* hexagonal perovskite Ba₅Nb₄O₁₅: DFT (PBEsol) E_f -3.0 eV atom⁻¹
* Al₂C₂Hf₃V (P3m1): SG4 (remark: doubtful: it includes the strain energy of another functional's geometry) E_f -0.6 eV atom⁻¹
* BiNY₂ (P4/nmm): DFT (PBEsol) E_f -1.4 eV atom⁻¹
* Co₄Ni₄Pd₄Pt (I4/m): PET-OMat-S (machine-learned potential) E_f 0.0 eV atom⁻¹
* In₂MnRuSn₂ (P42₁2): MACE-MPA-0 (machine-learned potential) E_f -0.1 eV atom⁻¹
* Pd₁₆ScZr (C2/m): SOGGA E_f -0.4 eV atom⁻¹
* AlGa₂InN₂P₂ (P1): DFT-LDA (remark: doubtful: it includes the strain energy of another functional's geometry) E_f -0.4 eV atom⁻¹
* AlGe₂InO₇ (Imma): MACE-MPA-0 (machine-learned potential) E_f -1.9 eV atom⁻¹
* Ag₂Al₇CaLa₂ (R3m): optB88-vdW (remark: doubtful: it includes the strain energy of another functional's geometry) E_f -0.5 eV atom⁻¹
* NiPt₂Rh₂₁ (Immm): r2SCAN meta-GGA E_f 0.0 eV atom⁻¹
* BrPZn₂ (I4̄2d): mBEEF E_f -0.5 eV atom⁻¹
* Ni₃Rb₂S₄ (Fmmm): r2SCAN meta-GGA E_f -0.9 eV atom⁻¹
* ordered Sn₀.₅Si₀.₅O₂ (P6₃): HSE06 hybrid DFT E_f -2.2 eV atom⁻¹
* Mg3Ni2PdGa3 (P-6): WC (remark: doubtful: it includes the strain energy of another functional's geometry) E_f -0.4 eV atom⁻¹
* Ca₂FP (Pmmn): PET-MAD-S 1.6 (machine-learned potential) E_f -2.4 eV atom⁻¹
* Ca₃Ga₄Si₂ (C2/m): rMS-RPBEl (remark: doubtful: it includes the strain energy of another functional's geometry) E_f -0.4 eV atom⁻¹
* Co₅Cr₂Ni (I4/mmm): DFT (PBEsol) (remark: doubtful) E_f 0.0 eV atom⁻¹
* Cu₈Ni (I4/mmm): DFT (PBEsol) E_f 0.0 eV atom⁻¹
* Mo₃Ti₄ (C2/m): DFT (PBEsol) E_f -0.1 eV atom⁻¹
* Ir₄S₃Sb₄Se (R3): revTPSS (remark: doubtful: it includes the strain energy of another functional's geometry) E_f -0.4 eV atom⁻¹
* WPt2Ni (I4/mmm): rev-vdW-DF2 (remark: doubtful: it includes the strain energy of another functional's geometry) E_f -0.3 eV atom⁻¹
* Au₂Cu₈Ge (C2/m): DFT-LDA (remark: doubtful: it includes the strain energy of another functional's geometry) E_f 0.0 eV atom⁻¹
* GeRh₂SiSr (P4/nmm): optB86b-vdW (remark: doubtful: it includes the strain energy of another functional's geometry) E_f -0.8 eV atom⁻¹
* Cd₃MgSSe₃ (Cm): r2SCAN+D3(BJ) (remark: doubtful: it includes the strain energy of another functional's geometry) E_f -0.9 eV atom⁻¹
* AuCo₂Hf₂ (P4/mbm): HSE06 hybrid DFT (remark: doubtful: it includes the strain energy of another functional's geometry) E_f -0.2 eV atom⁻¹
* Cu₄In₅Sn₃ (I4̄2m): MACE-MPA-0 (machine-learned potential) E_f 0.0 eV atom⁻¹
* Sn3AsTe2 (C2/m): r2SCAN meta-GGA E_f -0.2 eV atom⁻¹
* HfTe (P4/nmm): PET-OMAD-S (machine-learned potential) (remark: doubtful: it includes the strain energy of another functional's geometry) E_f -0.8 eV atom⁻¹
* Cu2ZnGa2Se4S (Cm): DFT-LDA E_f -0.5 eV atom⁻¹
* AtBr₃ (Cmc2₁): HSE06+D3(BJ) (remark: doubtful: it relaxed to a cell whose proportions differ from the given one's by over 8%) E_f -0.4 eV atom⁻¹
* Bi₃Ga₂Mg₃ (Fmmm): r2SCAN meta-GGA E_f 0.0 eV atom⁻¹
* Ag₂Ba₂S₂Se (C2/m): HSE06 hybrid DFT E_f -1.4 eV atom⁻¹